Simulation summary

r²SCAN gives monoclinic Hg₈Mg₂S₂Te₇Se in Pm, no. 6 an energy of mixing ΔE_mix (reference states: MgHg₄SSe₄ and MgHg₄STe₄, both in space group R3m) of -11.21 meV/atom.